{"compound": "interstitial C impurity at the asymmetric Σ75 grain boundary (3 -4 0)/(2 -11 10) of bcc W, misorientation angle 52.2°", "system": "site ranked 122 of 135 by stability with a machine-learned interatomic potential (1 = most stable), 0.66 solute atoms/nm²", "method": "r²SCAN", "d_min(C-W) [Å]": 1.95, "Bader partial charge on the C solute [e]": -1.73, "C solute Voronoi volume [Å^3]": 9.3}